Computed values

Within r2SCAN+rVV10, trigonal potassium pentavanadate (P31m) is found to have a bulk modulus of 49 GPa.